tetragonal LaCo₂Si₂ [P4/nmm, No. 129] was studied in r²SCAN, where its shortest Co–Si distance equals 2.32 Å and its shortest La–Co distance equals 3.07 Å.
Na5Fe3F14 [P4/mnc] was studied in r2SCAN+U, where its ΔE_f equals -2.83 eV atom⁻¹.
Within r²SCAN, monoclinic AcCoN₃ [C2/m, No. 12] is found to have an EFG tensor eigenvalue V_zz for Co of 3.88 ×10²¹ V/m², an asymmetry parameter of the electric field gradient at Co of 0.17, a magnitude of e²qQ/h at the Co site of 39.4 MHz, a frequency of the uppermost Co NQR line of 8.41 MHz, an EFG tensor eigenvalue V_zz for Ac of -22.6 ×10²¹ V/m² and an asymmetry parameter of the electric field gradient at Ac of 0.31.
BaCaMg2In2 [P-3m1] was studied in r²SCAN, where its magnitude of e²qQ/h at the Ca site equals 0.424 MHz, its frequency of the uppermost Ca NQR line equals 0.091 MHz, its EFG tensor eigenvalue V_zz for Mg equals 1.34 ×10²¹ V/m², its asymmetry parameter of the electric field gradient at Mg equals 0.00, its magnitude of e²qQ/h at the Mg site equals 6.46 MHz and its frequency of the uppermost Mg NQR line equals 1.94 MHz.
Pd2TiTe3 [P21/m] was studied in r2SCAN+rVV10, where its cell volume per atom equals 24.4 Å^3/atom.
Within r²SCAN, trigonal LaHfSbO₆ [P312, No. 149] is found to have a ΔE_f of -2.95 eV atom⁻¹.
monoclinic BaCo₂(PO₄)₂ [P2₁/c, No. 14] was studied in r2SCAN+U, where its elastic constant C46 equals -12.3 GPa.
Within r²SCAN, SrGeO3 [P21/c] is found to have a ΔE_f of -2.43 eV atom⁻¹.
Within r²SCAN, V2CSb [P63/mmc] is found to have an EFG tensor eigenvalue V_zz for V of -0.29 ×10²¹ V/m², an asymmetry parameter of the electric field gradient at V of 0.00, a magnitude of e²qQ/h at the V site of 0.369 MHz, a frequency of the uppermost V NQR line of 0.079 MHz, an EFG tensor eigenvalue V_zz for C of 0.19 ×10²¹ V/m² and an asymmetry parameter of the electric field gradient at C of 0.00.
Within r2SCAN+U shifted to the HSE06 gap, CsKUF6 [P312] is found to have a real part of the refractive index at 589 nm with the electric field perpendicular to c of 1.42 and a refractive index at 589 nm for light polarized along c of 1.40.
tetragonal Cs₂RbNpF₈ [I-4m2, No. 119] was studied in r2SCAN+U, where its cell volume per atom equals 21.1 Å^3/atom.
Within r²SCAN, Ni2RhIr [Cm] is found to have a total magnetic moment per atom of 0.41 Bohr magnetons per atom.
CaLaAuSi3 [Fmmm] was studied in r²SCAN, where its ΔE_f equals -0.80 eV atom⁻¹.
Within r²SCAN, hexagonal CaYRh₄Sn₂ [P-6m2, No. 187] is found to have a real dielectric function ε_1(633 nm) of -5.2 and an imaginary part of the dielectric function at 633 nm of 15.
monoclinic Fe₂P₃Se [Pm, No. 6] was studied in r²SCAN, where its total magnetic moment per atom equals 0.04 Bohr magnetons per atom.
K2CrHf2S6 [C2/m] was studied in r²SCAN, where its magnitude of e²qQ/h at the Cr site equals 25.7 MHz, its frequency of the uppermost Cr NQR line equals 13.0 MHz, its EFG tensor eigenvalue V_zz for Hf equals -6.05 ×10²¹ V/m², its asymmetry parameter of the electric field gradient at Hf equals 0.19, its magnitude of e²qQ/h at the Hf site equals 493 MHz and its frequency of the uppermost Hf NQR line equals 105 MHz.